Calculations on osmium replacing gallium (Os_Ga) in ZB GaAs (charge 0, spin 1/2, about C3v symmetry, nucleus: Ga with 4 As at 2.45 to 2.46 Å, 4.09 Å from the atom with the most spin, mean of 3 alike) with DD-PBE0 on HSE06 geometries (remark: sensitive to the k-mesh; the isotropic part lacks core polarization) yield a ⁶⁹Ga isotropic hyperfine coupling of 245 MHz and a ⁶⁹Ga anisotropic hyperfine parameter b (A∥ = a + 2b) of 7.37 MHz.
With r2SCAN, we obtain for monoclinic (P21/c) HfO2 with Ba on 3.12% of the cation sites and W on 3.12% of the cation sites (stress-free, one quasi-random Hf30BaWO64 cell) (remark: not checked against measurements) a smallest of the three pseudocubic lattice parameters of 5.140 Å, an intermediate-length cell edge in the pseudocubic setting of 5.203 Å and a longest pseudocubic lattice constant of 5.298 Å.
Calculations on a Si vacancy near the SiO2/relaxed Si0.25Ge0.75(001) interface (8.0 Å into the Si0.25Ge0.75 from interface 1, at a site bonded to 3 Ge + 1 Si) with HSE06 (remark: one site in one model; one charge is only metastable; includes a wider rearrangement of the stack; not converged with the cell's size; this method missed its lab check) yield a (-3/-4) charge transition level above the VBM of amorphous SiO2 of 5.51 eV and a (-3/-4) charge transition level below the CBM of amorphous SiO2 of 1.96 eV.
Calculations on O interstitial near the amorphous ZrO2/amorphous SiO2 interface (0.6 Å into the amorphous ZrO2 from interface 1, bonded to 2 O at charge +2, bonded to 2 Si + 1 Zr at charge -2) with HSE06 (remark: one site in one model; the defect moves or rebonds away from this site; its depth differs with its charge; this method missed its lab check) yield an a_iso (17O, atom with the most spin, q = -1) of -43.1 MHz.
With ωB97X-D3(BJ), we obtain for gaseous Mo(EtCp)2 a μ of 1.06 D.
Calculations on the titanium–germanium complex (Ti_Al–Ge_Al) in wurtzite AlN (charge -1, spin 1/2, about Cs symmetry, nucleus: Ge with 3 N at 1.96 to 1.98 Å and 1 Ti at 2.62 Å, part of the defect, 2.62 Å from the atom with the most spin) with HSE06 (remark: the isotropic part lacks core polarization) yield a ⁷³Ge Fermi contact hyperfine interaction of 50.1 MHz and an anisotropic ⁷³Ge hyperfine coupling constant b (A∥ = a + 2b) of 1.13 MHz.
Calculations on the aqueous Si(OH)2F-OSi(OH)3 + HF2⁻ reaction (Si–O cleavage, SiO2 cluster model) (4 further explicit waters, etchant at 1 mol/L, associative path) with r2SCAN-D4/SMD//B3LYP-D4 (remark: this method missed its lab check; the vibrations don't confirm a saddle) yield a Gibbs free energy of TS2 (Si–O bond cleavage with H transfer) relative to the separated reactants at 25 °C of 20.3 kJ mol⁻¹.
Calculations on BH2 adsorbed on Ir(111) precovered with 3.1 acac per nm² (1.61 nm² cell, acac: acetylacetonate) with RPBE//rev-vdW-DF2 (remark: the same calculation in rev-vdW-DF2 missed its lab check on clean surfaces; the layer rearranges into a lower form than its reference; an adsorbed state may be short-lived; the layer has a lower arrangement that the search missed; the search may have missed a lower arrangement of the layer) yield a ΔE_form (ref. BH3(g) and H2(g)) of -1.14 eV.
Calculations on gaseous SiMe2(OMe)2 (name: dimethoxydimethylsilane) with G0W0@ωB97X-D3(BJ)//ωB97X-D3(BJ) yield a binding energy of occupied level 7 counted down from the HOMO, degenerate levels counted once of 14.2 eV, a binding energy of occupied level 8 counted down from the HOMO, degenerate levels counted once of 14.5 eV, a binding energy of occupied level 9 counted down from the HOMO, degenerate levels counted once of 15.3 eV, a binding energy of occupied level 10 counted down from the HOMO, degenerate levels counted once of 15.7 eV, a binding energy of occupied level 11 counted down from the HOMO, degenerate levels counted once of 15.9 eV and a binding energy of occupied level 12 counted down from the HOMO, degenerate levels counted once of 16.4 eV.
With PBEsol, we obtain for a 3-atom Nb cluster on bare β-Mo2N(001) (lowest form found, unreacted with the surface) (remark: the same calculation in r2SCAN+rVV10 missed its lab check; rests on an intact structure that is metastable against reacting with the surface; the program warned about an electronic state) an Eb/n relative to isolated gas-phase atoms (positive = bound) of 6.53 eV.
With HISS, we obtain for the vacancy–calcium complex (V_O–Ca_Hf) in monoclinic HfO2 [P21/c] (on the O site with 3 Hf neighbours at a mean 2.08 Å, net spin 0 μB at charge +2 and 1 μB at charge +1, in a metastable form at charge +1) (remark: one charge is never the lowest (negative U); from an extrapolated curve; such barriers missed their lab check, and real ones can be far lower) an Eb,n (classical, CC diagram, q = +2 before capture) of 0.14 eV.
With optB88-vdW//rev-vdW-DF2, we obtain for the reaction SiH3CH3* → CH3* + SiH3* on Si-terminated TaSi2(10-12) precovered with 7.9 CH3 per nm² (1.53 nm² cell) (remark: the same calculation in rev-vdW-DF2 missed its lab check on clean surfaces' barriers; the layer has a lower arrangement that the search missed; the barrier may be too high, as the path starts above the reactants' lowest state; the surface itself rearranges; counts from the reactant's rearranged layer; the top may be too high, as its layer is in a higher form than the reactant's; the clean surface's value is doubtful; further bonds break past the saddle) a change in apparent activation energy relative to the clean surface, both measured from the gas phase of 1.52 eV.
Calculations on Hf-substituted ZnO (P63mc, Zn-site dopant fraction 6.25%, dopant concentration 2.6×10²¹ cm⁻³) (periodic array of neutral dopants, at the undoped r2SCAN lattice, site symmetry 3m, no spin-orbit coupling) with HSE06 on r2SCAN geometries (remark: not checked against measurements; another form is close in energy, and other methods may prefer it) yield a valence-band shift ΔEv relative to the undoped crystal, aligned at the host cores of -0.022 eV, a band-unfolding weight of the VBM state of 64 %, a Hf character at the top of the valence band of 0.1 %, a dopant-induced CB edge shift (host-core reference) of -0.567 eV, a Bloch character retained by the conduction band edge of 93 % and a Hf character of the CBM of 2.6 %.
Calculations on SiH2Cl(a) → SiHCl(a) + H(a) on Ti5Si3(0001)-Si/Ti with harmonic transition-state theory on rev-vdW-DF2 (remark: this method missed its lab check on barriers; the program warned about an electronic state) yield a lg(k_fwd/s⁻¹) at 200 °C of 9.3, a lg(k_fwd/s⁻¹) at 300 °C of 9.9, a lg(k_fwd/s⁻¹) at 400 °C of 10.4 and a log10 kb (s⁻¹ per site, unit coverages) at 300 °C of 2.6.
Calculations on an O atom (in CH4InO; bonded to H and In; accepting 2 H bonds from O) of the adsorbed product of the step O-InMe2* + H2O → O-InMe(OH)* + CH4 (earlier: InMe3 binds at O-H and loses Me as CH4) on hydroxylated rutile-phase SnO2(110) with 4.7 on-top OH and 4.7 bridging OH per square nanometre (coverage 0.78 per nm²) with r2SCAN ΔSCF on r2SCAN+rVV10 geometries (remark: its lab check passed, but had no case like this; the product may have lower forms) yield an EB(O 1s) (adsorbate-free surface E_vac = 0, calibrated to one experimental line) of 537.34 eV, an oxygen 1s core-electron binding energy shift (ΔCEBE) from the same level in the substrate of 1.34 eV, an O 1s BE shift from the substrate line (initial-state part only) of 0.01 eV and an O 1s final-state shift vs. the substrate line of 1.33 eV.
Calculations on CH3O on O-precovered Mo(110) (8.0 O/nm²) (1.12 nm² cell) with RPBE//rev-vdW-DF2 (remark: the same calculation in rev-vdW-DF2 missed its lab check on clean surfaces) yield a ΔE_form with CH4, H2O and H2 gases as the energy reference of 0.41 eV and a coverage-induced change in adsorption energy from the clean surface (positive if weaker) of 0.10 eV.
Calculations on the surface reaction HfF2(ads) + H(ads) → HfF(ads) + HF(ads) on Si-terminated HfSi(210) (lattice parameters b < c < a) with RPBE//rev-vdW-DF2 (remark: this method puts whole depositions too far uphill) yield a reaction energy with each species adsorbed separately of 1.93 eV.
With r2SCAN, we obtain for N_i migration in wurtzite BeO [P63mc] (path: the lowest for long-range travel, charge -1) (remark: not checked against measurements) a barrier height for migration of 1.67 eV, a volume of migration, defined as +∂Em/∂p of 0.0 Å³, a ∂Em/∂ε_biax in the (001) plane, tensile strain positive of -128 meV/%, a lowest (signed) strain coefficient of the migration energy among orientations, under uniaxial tension along [100] of -114 meV/% and a largest (most positive) strain coefficient of the migration energy among orientations, under uniaxial tension along [100] of 83 meV/%.
Calculations on the nitrogen–gallium complex (N_O–Ga_Si) in quartz (SiO2) [P3221] (in its lowest form at each charge) with HSE06 (remark: the supercell may bias an open shell's anisotropy; not checked against measurements) yield a rate of change of the formation energy with equibiaxial tensile strain in (001), charge -1, Fermi level at the top of the valence band of -56 meV/%, a lowest slope of formation energy vs. tensile strain among defect orientations, uniaxial stress along [100], charge -1, Fermi level at the valence band maximum of -42 meV/% and a maximum strain derivative of the defect formation energy over orientations, uniaxial tension along [100], charge state -1, Fermi level at the VBM of -9 meV/%.
With HISS, we obtain for O on Si's site in diamond cubic Si [Fd-3m] (net spin 0 μB at charge 0 and 1 μB at charge -1) (remark: it has rearranged away from the named sites; a lower electronic state was found; such barriers missed their lab check, and real ones can be far lower) an Eb,n (classical, CC diagram, q = 0 before capture) of 0.04 eV, a ΔEb for e⁻ capture (Marcus), initial charge state 0 of 0.07 eV and an Eb (Marcus), hole capture, q = -1 of 1.00 eV.
With r2SCAN ΔSCF, we obtain for an O atom (neighbours Zn at 2.05 Å (which has 5 O), In at 2.13 Å (6 O), In at 2.14 Å (6 O), In at 2.28 Å (6 O); 2.55 Å from the defect) at an O vacancy holding one H (charge -1; as H on metal; the missing O was bonded to 1 In and 3 Zn; nearest metals Zn at 1.3 Å, In at 2.0 Å, Zn at 2.1 Å, Zn at 2.3 Å and Zn at 3.1 Å) in In-Zn-O in the amorphous phase (In:Zn at. ratio 1:3) (remark: not checked against measurements; a learned potential made the glass; it may ionize in a larger cell; metals trap two of the electrons, and in HSE06 such forms are almost never as stable as charge +1; without the cell's charged background, about 0.2 eV higher per unit of positive charge) an oxygen 1s core-level binding energy minus its mean value in the film without defects of -0.58 eV.
With HSE06 ΔSCF on r2SCAN geometries, we obtain for an In atom (with a share of the trapped electrons; neighbours O at 2.17, 2.20, 2.23 and 2.44 Å; nearest metal In at 2.83 Å; 1.68 Å from the defect) at an O vacancy (charge 0; the missing O was bonded to 2 In and 1 Ga; nearest metals In at 1.7 Å, In at 1.9 Å, Ga at 2.0 Å, In at 3.6 Å and In at 3.8 Å) in In-Ga-O in the amorphous phase (In:Ga at. ratio 2:1) (remark: not checked against measurements; a learned potential made the glass) an indium 3d core-level binding energy minus its mean value in the film without defects of -0.41 eV.
Calculations on the vacancy–tantalum complex (V_Hf–Ta_Hf) in ordered Hf0.5Zr0.5O2 [Pc] (polar orthorhombic phase, Hf and Zr in alternate (001) planes, charge -3) with r2SCAN yield an atoms-in-molecules (AIM) charge of one oxygen atom 3.0 Å from the defect's center of -1.28 e, an atoms-in-molecules (AIM) charge of one oxygen atom 3.1 Å from the defect's center of -1.25 e, an atoms-in-molecules (AIM) charge of one oxygen atom 3.2 Å from the defect's center of -1.24 e, an atoms-in-molecules (AIM) charge of one zirconium atom 3.2 Å from the defect's center of 2.65 e, an atoms-in-molecules (AIM) charge of one oxygen atom 3.3 Å from the defect's center of -1.26 e and an atoms-in-molecules (AIM) charge of one oxygen atom 3.4 Å from the defect's center of -1.30 e.
With rev-vdW-DF2, we obtain for an ordered monolayer of the thiol C6H6S (R-SH → RS* + ½ H2, R = phenyl) on bare (0001)-oriented titanium surface (3.37 molecules per nm², 1 per cell) (remark: this kind of calculation missed its lab check; r2SCAN+rVV10's magnetism here may be an artefact; such tilts were far too large; a ring has leant over, and binds through its carbons; without spin, though the layer may be magnetic) a tail-group tilt (from surface normal) of 67 °.
Calculations on aqueous Si–N bond cleavage in Si(NHSiH3)(NH2)2-NH2 (Si3N4 cluster model) by H2O with the assistance of NH3 (3 further explicit waters, etchant at 1 mol/L, associative path) with ωB97M-V/SMD//B3LYP-D4 (remark: this method missed its lab check) yield a Gibbs energy change ΔG for forming the prereaction complex from the separated reactants at 25 °C of 16.7 kJ mol⁻¹, a G_rel of the Si–O bond-forming, H-transfer transition state TS1 (25 °C, zero at separated reactants) of 68.9 kJ mol⁻¹, a relative free energy ΔG of the adduct IM1 at 25 °C (separated reactants taken as zero) of 68.2 kJ mol⁻¹, a G_rel of the 2nd TS (H transfer, 25 °C, reference: reactants at infinite separation) of 68.4 kJ mol⁻¹, a ΔG of the second intermediate vs. separated reactants (adduct, 25 °C) of 8.0 kJ mol⁻¹ and a G_rel of the 3rd intermediate (adduct, T = 25 °C, zero at isolated reactants) of 3.3 kJ mol⁻¹.
With harmonic transition-state theory on optB88-vdW//rev-vdW-DF2, we obtain for Al(N(CH3)2)2(Cp)(a) → Al(N(CH3)2)2(a) + Cp(a) on aluminum-terminated Ni2Al3(10-11) (remark: the same calculation in rev-vdW-DF2 missed its lab check on barriers) a log10 kb (s⁻¹ per site, unit coverages) at 300 °C of 4.1 and a log₁₀ of the surface reaction probability per collision from the gas phase at 300 °C of 0.0.
With rev-vdW-DF2 on r2SCAN+rVV10 geometries, we obtain for the reaction P-O + HCl → P-Cl + H-O of one molecule with one P-O bond in borophosphosilicate glass with three B and two P to 14 Si (modelled as Si28B6P4O75) (at one 1.56 Å bond picked as typical, with the attacked P bonded to 4 O, and the leaving O to 1 P and 1 Si at an angle of 138° to the bond) (remark: the same calculation in r2SCAN+rVV10 missed its lab check on reaction energies; the glass is a bond-switching model) an overall reaction energy from the free gas molecule and guest-free glass to the product (negative if downhill) of 0.66 eV.
Calculations on adsorbed O atom (O_ad) on free-standing monolayer 1T-SnS2 with dielectric-dependent range-separated hybrid r2SCAN (remark: the defect holds the carrier little better than the perfect sheet does; the same atoms are lower as another defect; one charge is never the lowest in HSE06 (negative U); such values missed their lab check) yield a trap level Et − Ev (1+/0) of 0.06 eV.
Calculations on a Ga atom (neighbours O at 1.81, 1.87, 1.99 and 2.08 Å; H at 1.59 Å; nearest metal Ga at 3.04 Å; 1.58 Å from the defect) at an O vacancy with one H 3.2 Å away (charge -1; as H on metal; the missing O was bonded to 3 In and 1 Ga; the metals nearest to the vacant site are Ga at 1.7 Å, In at 1.8 Å, In at 2.5 Å, Ga at 3.6 Å and Ga at 3.7 Å) in In-Ga-O in the amorphous phase (In:Ga at. ratio 1:1) with LAK on r2SCAN geometries (remark: such values missed their lab check; a learned potential made the glass; metals trap two of the electrons, and in HSE06 such forms are almost never as stable as charge +1; the sign means little, as η is near 1) yield a ⁷¹Ga quadrupole coupling constant (C_Q) of 15.8 MHz and a quadrupole asymmetry parameter η of 0.90.
With r2SCAN, we obtain for Re at the Σ11 (113)[1-10] symmetric tilt grain boundary in fcc Cu (one solute atom per 0.85 nm²) (remark: not checked against measurements) a free surface segregation energy E_seg (bulk Cu substitutional reference, as-cleaved solute site, exothermic negative) of 1.07 eV.
With HSE06 on r2SCAN geometries, we obtain for an In atom (bonded to 5 O; 3.15 Å from the defect) at interstitial H (charge +1; as a hydroxyl; nearest metals In at 2.4 Å, In at 2.6 Å, In at 2.7 Å, In at 2.8 Å and In at 3.1 Å) in amorphous indium gallium zinc oxide with an atomic ratio of In:Ga:Zn = 10:1:1 (remark: such values missed their lab check, which had only other elements; a learned potential made the glass) a ¹¹⁵In quadrupole coupling C_Q (eQV_zz/h) of -169 MHz.
Calculations on SiBrI3 adsorbed on Si-terminated C49-TiSi2(021) (axes a < c < b) with rev-vdW-DF2 (remark: some starts fell apart, so it may be short-lived) yield a change in zero-point energy upon adsorption of 0.01 eV, a q_ads (Bader) of -0.03 e, a ΔΦ upon adsorption (1 adsorbate per 1.36 nm²) of -0.10 eV and a wavenumber of the stiffest harmonic adsorbate mode of 436 1/cm.